Simulation summary

Task: estimate the r2SCAN + spin-orbit coupling + Boltzmann transport with a constant mean free path result for D024 ZrPt₃ (r2SCAN-relaxed structure) (remark: not checked against measurements).
Answer: orbital contribution to the transverse MR ratio (3-axis avg., B·λ = 100 T·nm) 1.4 %, orbital contribution to the transverse MR ratio (3-axis avg., B·λ = 1000 T·nm) 68 %, orbital LMR at B × MFP = 100 T nm (mean of three axes) 0.27 % and orbital LMR at B × MFP = 1000 T nm (mean of three axes) 5.3 %

Q: What does r2SCAN + spin-orbit coupling + Boltzmann transport with a constant mean free path give for YMgPd in P-62m (r2SCAN structure) (remark: not checked against measurements)?
A: The orbital contribution to the transverse MR ratio (3-axis avg., B·λ = 100 T·nm) is 3.6 %, the orbital contribution to the transverse MR ratio (3-axis avg., B·λ = 1000 T·nm) is 64 %, the orbital LMR at B × MFP = 100 T nm (mean of three axes) is 2.1 % and the orbital LMR at B × MFP = 1000 T nm (mean of three axes) is 30 %.

Task: estimate the HSE06 + Boltzmann transport with a constant mean free path result for AuCu3-type YIn3 in Pm-3m (r2SCAN structure) (remark: not checked against measurements).
Answer: orbital contribution to the transverse MR ratio (3-axis avg., B·λ = 100 T·nm) 1.6 %, orbital contribution to the transverse MR ratio (3-axis avg., B·λ = 1000 T·nm) 37 %, orbital LMR at B × MFP = 100 T nm (mean of three axes) 1.2 % and orbital LMR at B × MFP = 1000 T nm (mean of three axes) 22 %

Q: What does HSE06 + Boltzmann transport with a constant mean free path give for orthorhombic ZrGa₂ in Cmmm (r²SCAN geometry, a < c < b setting) (remark: not checked against measurements)?
A: The orbital contribution to the transverse MR ratio (3-axis avg., B·λ = 100 T·nm) is 2.3 %, the orbital contribution to the transverse MR ratio (3-axis avg., B·λ = 1000 T·nm) is 54 %, the orbital LMR at B × MFP = 100 T nm (mean of three axes) is 0.97 % and the orbital LMR at B × MFP = 1000 T nm (mean of three axes) is 19 %.

Task: estimate the HSE06 + Boltzmann transport with a constant mean free path result for OsAl in Pm-3m (r2SCAN structure) (remark: not checked against measurements).
Answer: orbital contribution to the transverse MR ratio (3-axis avg., B·λ = 100 T·nm) 0.44 %, orbital contribution to the transverse MR ratio (3-axis avg., B·λ = 1000 T·nm) 13 %, orbital LMR at B × MFP = 100 T nm (mean of three axes) 0.10 % and orbital LMR at B × MFP = 1000 T nm (mean of three axes) 2.4 %

Q: What does PBEsol + Boltzmann transport with a constant mean free path give for Li4Sr3Sb4 in Immm (r2SCAN structure, axes a < b < c) (remark: not checked against measurements; without dispersion, so weakly bound layers or chains may lie too far apart)?
A: The orbital contribution to the transverse MR ratio (3-axis avg., B·λ = 100 T·nm) is 4.6 %, the orbital contribution to the transverse MR ratio (3-axis avg., B·λ = 1000 T·nm) is 130 %, the orbital LMR at B × MFP = 100 T nm (mean of three axes) is 1.2 % and the orbital LMR at B × MFP = 1000 T nm (mean of three axes) is 12 %.

Task: estimate the r2SCAN + spin-orbit coupling + Boltzmann transport with a constant mean free path result for monoclinic OsGe₂ in C2/m (r²SCAN geometry, b < c < a setting) (remark: not checked against measurements; its Fermi surface is small, so slight doping could change this greatly; it has a gap, or nearly one, in some functional, so may be no metal).
Answer: orbital contribution to the transverse MR ratio (3-axis avg., B·λ = 100 T·nm) 3.0 %, orbital contribution to the transverse MR ratio (3-axis avg., B·λ = 1000 T·nm) 140 %, orbital LMR at B × MFP = 100 T nm (mean of three axes) 0.68 % and orbital LMR at B × MFP = 1000 T nm (mean of three axes) 13 %

Q: What does LAK + Boltzmann transport with a constant mean free path give for hexagonal LaIr₃B₂ in P6/mmm (r2SCAN-relaxed structure) (remark: not checked against measurements)?
A: The orbital contribution to the transverse MR ratio (3-axis avg., B·λ = 100 T·nm) is 1.4 %, the orbital contribution to the transverse MR ratio (3-axis avg., B·λ = 1000 T·nm) is 53 %, the orbital LMR at B × MFP = 100 T nm (mean of three axes) is 0.45 % and the orbital LMR at B × MFP = 1000 T nm (mean of three axes) is 8.4 %.